Computed values

| Crystal | Case | Method | Bond order between ruthenium and fluorine from Wiberg analysis | Lowest Ru–OH Wiberg bond index | max. WBI(Ru–OH) | Wiberg bond index between ruthenium and the aqua ligand |
|---|---|---|---|---|---|---|
| aqueous [RuF(OH)4(H2O)]²⁻ | octahedral, doublet | ωB97M-V/SMD//B3LYP-D4 with no outer waters | 0.32 | 0.46 | 0.54 | 0.22 |